DFT results

HSE06 (partly with r2SCAN force constants) + T-matrix and Boltzmann transport gives Ag on C's site in 3C-SiC (space group F-43m) (charge +3, no free-carrier scattering) (remark: the same calculation in r2SCAN missed its lab check on dopants that give free carriers; the defect's scattering is probably a little low; from a small supercell, whose images affect the defect strongly) a lattice thermal conductivity κ$_{L}$ (300 K, 1e17 defects/cm³) of 522 W/m·K, a lattice thermal conductivity (LTC) with 1 × 10^18 defects/cm^3 at T = 300 K of 489 W/m·K, a phonon thermal conductivity at 300 K and a defect density of 1 × 10¹⁹ cm⁻³ of 391 W/m·K and a phononic thermal conductivity at 300 K with 1 × 10²⁰ defects per cubic centimeter of 173 W/m·K.